Computed values

crystal, symmetry, system, theory, remark, result
SrZnAsI, "Pmm2, no. 25", -, TPSS, doubtful: it includes the strain energy of another functional's geometry, energy of formation -0.74 eV/atom
InGaS2, R3m, -2% biaxial strain in the (0001) plane, r²SCAN+D4, -, calculated smallest direct gap 1.820 eV
KLaHf2O6, "Amm2, no. 38", -, HSE06@PBE, -, calculated smallest direct gap 5.878 eV
BaSrAl7Ge, "P4mm, no. 99", +2% biaxial strain in the (001) plane, PET-OMat-S (machine-learned potential), -, "energy relative to the unstrained cell 4.408 meV/atom; mean in-plane stress, positive in tension 1.401 GPa"